Simulation summary

ordered Mg0.8Cd0.2Te in R3m
functional: TM
cell volume per atom: 33.4 Å3/atom

InN in F-43m
functional: DFT-r2SCAN
D_calc: 6.849 g cm⁻³
nearest-neighbor distance averaged over all atoms: 2.165 Å
lattice constant a: 4.999 Å
average In-site bond length (4 nearest neighbors): 2.165 Å
experiment: density = 6.97 g/cm³ (cubic, X-ray), a = 4.98 Å (cubic, 300 K)

Ni2Ga2Ge in P-3m1
functional: SevenNet-0 (machine-learned potential)
cell volume per atom: 14.2 Å3/atom

MgPt5 in Cmmm, +1.5% uniaxial strain along [100]
functional: PET-OMAD-S (machine-learned potential)
lowest optical phonon frequency at Γ (imaginary shown as negative): 87.44 cm-1